{"formula": "O on Al–Ir–Al(111)", "xc": "the mean of r2SCAN and BEEF-vdW", "O adsorption energy at 1/4 ML [eV]": -4.64, "O adsorption energy from 1/4 to 1/2 ML [eV]": -4.67, "O adsorption energy from 1/2 to 1 ML [eV]": -5.31, "change in work function at 1/4 ML [eV]": 0.20, "upright O vibration at 1/4 ML [cm⁻¹]": 451, "energy of swapping the top two layers under oxygen [eV/atom]": 2.4}
{"formula": "O2 on Re(0001) at +3% strain, with oxygen at 3/4 ML", "xc": "HSE06 (VASP)", "O2 dissociation barrier [eV]": 0.25, "O2 dissociative adsorption energy [eV]": -6.70, "work function before O2 arrives [eV]": 6.26}
{"formula": "O2 on a monolayer of Zn on Co(0001) at +1.3% strain, bare", "xc": "PET-MAD (a learned potential)", "O2 dissociation barrier [eV]": 0.00, "O2 dissociative adsorption energy [eV]": -5.10}
{"formula": "amorphous SiO2 cell of charge +1 with a single oxygen vacancy and P migrating via Si³⁺–O–Si⁴⁺ (crossing no. 4, θ(Si–O–Si) = 119°)", "xc": "HSE06", "formation energy relative to the atom in crystalline Si and a host with the same charge [eV]": 0.747, "energy change in the hop [eV]": 0.433, "migration barrier [eV]": 1.11}
{"formula": "a (10-14) grain boundary in Ru, second form, with its roomy atom taken out", "xc": "r2SCAN (VASP, on a learned potential's structure, coarse mesh)", "segregation energy per defect [eV]": -0.885, "boundary energy [J/m²]": 3.07}
{"formula": "oxygen on Ag(111), after 300 L of O2 at 600 K", "xc": "kinetic Monte Carlo on the mean of r2SCAN and BEEF-vdW", "remark": "a saddle wasn't confirmed", "oxygen coverage [ML]": 0.00}
{"formula": "2-fold supercell of the Σ3(112) tungsten grain boundary with carbon in interstice 1 and chlorine replacing the host atom at the spacious site", "xc": "LDA (CP2K, on a learned potential's structure)", "specific resistance [fΩ m²]": 1.518}
{"formula": "a Σ11(332) grain boundary in Cu", "xc": "LDA (Quantum ESPRESSO, on a learned potential's structure)", "boundary energy [J/m²]": 0.904}
{"formula": "Si hopping along O-Si⁴⁺-O at a Si(110)/SiO2 interface, model D (around 12: Si-O-Si 128° and 127°)", "xc": "PET-MAD (a learned potential)", "formation energy relative to the atom in crystalline Si [eV]": 4.31, "energy change in the hop [eV]": 0.404}
{"formula": "a Σ19(331) grain boundary in Co with F in hole 1", "xc": "r2SCAN (our DFT code, grain ang: 14, mesh ang: 32, relaxed ang: 10)", "segregation energy per defect [eV]": -2.39, "boundary energy [J/m²]": -1.48}
{"formula": "a Σ3(111) grain boundary in Ir with C in hole 1", "xc": "PET-MAD (a learned potential)", "segregation energy per defect [eV]": -0.0297, "boundary energy [J/m²]": -0.0138, "excess volume [Å]": 0.883}
{"formula": "S-doped Σ5(310) GB of Cu with the dopant at interstitial site 1 and the large-volume Cu site vacant", "xc": "PET-MAD (a learned potential)", "segregation energy per defect [eV]": -0.616, "boundary energy [J/m²]": 0.91, "excess volume [Å]": 1.37}
{"formula": "C-segregated Σ3(111) Mo GB (3-fold cell, interstitial site 1)", "xc": "r2SCAN (CP2K, on a learned potential's structure)", "specific resistance [fΩ m²]": 0.7688}
{"formula": "Ga(CH3) + H3Si–SiH3 insertion reaction", "xc": "r2SCAN (PySCF)", "insertion barrier [kJ/mol]": 70.40, "reaction energy [kJ/mol]": -91.52, "singlet-triplet gap of the attacker [kJ/mol]": 198.83}
{"formula": "2-fold supercell of the Σ11(113) copper boundary with Si solute occupying the compressed lattice site", "xc": "PET-MAD (a learned potential)", "segregation energy per defect [eV]": -0.0107, "boundary energy [J/m²]": 0.339, "excess volume [Å]": 0.708}
{"formula": "N hopping along Ge(for Si⁰)-Ge(for Si¹⁺)-S(for O) at a Si(111)/SiO2 interface, model A (entry 19: Si-Si 2.30 Å, Si-O-Si 135°)", "xc": "PET-MAD (a learned potential)", "formation energy relative to the atom in crystalline Si [eV]": -0.407, "migration barrier [eV]": 1.91}
{"formula": "oxygen adlayer formed by exposing W(110) to 10 langmuirs of O2 at 450 K", "xc": "kinetic Monte Carlo on BEEF-vdW (VASP)", "oxygen coverage [ML]": 0.65}
{"formula": "Si0.5Ge0.5 contacted by an amorphous Ti0.50(Si,Ge)0.50 film incorporating antimony on silicon site 2 (adjacent to 5 Ti, 2 Ge and 1 Si, sample 22)", "xc": "PET-MAD (a learned potential, unrelaxed)", "segregation energy from the bulk [eV]": -0.513}
{"formula": "Al impurity occupying Si site 5 in the amorphous Ti0.50Si0.50 contact film on Si (sample 6, neighbouring atoms: 6 Ti and 2 Si)", "xc": "r2SCAN (VASP, relaxed)", "segregation energy from the bulk [eV]": -0.482, "shift of the electron barrier [eV]": 0.0313, "volume added by the dopant [Å³]": 0.816}
{"formula": "(11-23) GB in Ru interstitially doped with F at positions 1 and 2", "xc": "LDA (SIESTA, on a learned potential's structure, single-ζ)", "specific resistance [fΩ m²]": 0.8914}
{"formula": "W Σ9(114) GB with S segregated to the spacious substitutional site", "xc": "r2SCAN (our DFT code, on a learned potential's structure)", "specific resistance [fΩ m²]": 1.628}
{"formula": "BF + H3Si–SiH3 insertion reaction", "xc": "r2SCAN (PySCF)", "insertion barrier [kJ/mol]": 71.82, "reaction energy [kJ/mol]": -164.77, "singlet-triplet gap of the attacker [kJ/mol]": 289.39}
{"formula": "CF(OCH3) + H3Ge–PH2 insertion reaction", "xc": "OrbMol (a learned potential, on PBE0 structures)", "binding energy of the complex [kJ/mol]": 8.59, "insertion barrier [kJ/mol]": 125.58, "reaction energy [kJ/mol]": -117.65}
{"formula": "O adsorbed on monolayer Pd on Ru(0001)", "xc": "PET-MAD (a learned potential)", "O adsorption energy at 1/4 ML [eV]": -1.76, "O adsorption energy from 1/4 to 1/2 ML [eV]": -1.05, "O adsorption energy from 1/2 to 1 ML [eV]": 0.221, "upright O vibration at 1/4 ML [cm⁻¹]": 462}
{"formula": "P_Ge on the film side of the a-Ti0.62(Si,Ge)0.38/Si0.5Ge0.5 contact (sample 2, site 2, neighbors: 4 Ti + 1 Ge + 1 Si)", "xc": "r2SCAN (VASP, relaxed)", "segregation energy from the bulk [eV]": -1.63, "shift of the electron barrier [eV]": -0.0897, "volume added by the dopant [Å³]": -8.73}
{"formula": "In-doped a-Ti0.50(Si,Ge)0.50/Si0.5Ge0.5 contact sample 4 (dopant on Si site 1, plane 3, coordination: 3 Ge + 1 Si)", "xc": "r2SCAN (VASP, relaxed, force limit: 0.01, spin orbit: False)", "segregation energy from the bulk [eV]": -0.559, "shift of the electron barrier [eV]": 0.278, "volume added by the dopant [Å³]": 3.11}
{"formula": "B-for-Ge substitution at plane 3, site 3 (2 Ge + 2 Si coordination) in a-Ti0.50(Si,Ge)0.50-on-Si0.5Ge0.5 contact sample 1", "xc": "PET-MAD (a learned potential, unrelaxed)", "segregation energy from the bulk [eV]": -0.0115}
{"formula": "a Σ3(111) grain boundary in Cu with O in hole 2", "xc": "PET-MAD (a learned potential)", "segregation energy per defect [eV]": -0.0483, "boundary energy [J/m²]": -0.114, "excess volume [Å]": 1.02}
{"formula": "oxygen on Pd(111), after 1000 L of O2 at 350 K", "xc": "kinetic Monte Carlo on r2SCAN (our DFT code)", "oxygen coverage [ML]": 0.25}
{"formula": "Σ13(510) GB in W with P_i (site 1) + S_W (roomy site)", "xc": "PET-MAD (a learned potential)", "segregation energy per defect [eV]": -2.89, "excess volume [Å]": 1.26}
{"formula": "oxygen on Al(111) at -4.5% strain", "xc": "HSE06 (our DFT code, free layers: 2, k points: 12, layers: 4)", "O adsorption energy at 1/4 ML [eV]": -4.32, "O adsorption energy from 1/4 to 1/2 ML [eV]": -4.30, "O adsorption energy from 1/2 to 1 ML [eV]": -4.60, "change in work function at 1/4 ML [eV]": -0.02}
{"formula": "O/Be(0001) at +10% strain", "xc": "r2SCAN (VASP)", "O adsorption energy at 1/4 ML [eV]": -4.70, "O adsorption energy from 1/4 to 1/2 ML [eV]": -5.60, "O adsorption energy from 1/2 to 1 ML [eV]": -5.52, "change in work function at 1/4 ML [eV]": -1, "upright O vibration at 1/4 ML [cm⁻¹]": 273}